{"compound": "LaFe2AsN", "space_group": "Cmcm", "system": "(100) surface, 7.7 Å film", "method": "DFT-PBEsol", "remark": "doubtful", "mean distance to the nearest neighbour [Å]": 2.035, "distance between the film's outermost nuclei [Å]": 5.875, "shortest distance between two atoms [Å]": 1.704}
{"compound": "copper indium gallium oxide Cu2InGaO4", "space_group": "P-3m1, trigonal", "system": "V_Cu⁰ center, 32-atom supercell", "method": "PW91", "theoretical widest gap near the Fermi level [eV]": 0.796, "theoretical gap between filled and empty levels [eV]": 0.000}
{"compound": "CdI2-type TiTe2", "system": "Bi_Te center, -1.6% equibiaxial strain parallel to (0001), Bi doping level 12.5%", "method": "rev-vdW-DF2", "lattice constant a [Å]": 3.693, "lattice constant c [Å]": 6.614, "mean distance from the doped site to its 3 nearest neighbours [Å]": 2.915, "change in volume per atom [%]": 0.345}
{"compound": "Fe-Ru-Pb compound Fe2RuPb", "space_group": "Fm-3m, cubic", "system": "(110) face, 6.5-Å-thick slab", "method": "DFT-PBE", "work function [eV]": 4.28}